{"formula": "amorphous InGaZnO4 of low density (5.24 g/cm³)", "case": "O atom (bonded to 3 In; 3.45 Å from the defect) at an O vacancy holding one H (charge -1; as H on metal; the missing O was bonded to 1 In and 2 Zn; nearest metals Zn at 1.9 Å, In at 2.4 Å, Zn at 2.8 Å, Ga at 3.2 Å and Ga at 3.4 Å)", "xc": "HSE06 on r2SCAN geometries", "remark": "such values missed their lab check; a learned potential made the glass; metals trap two of the electrons, and in HSE06 such forms are almost never as stable as charge +1", "nuclear quadrupole coupling constant C_Q of ¹⁷O [MHz]": 5.10}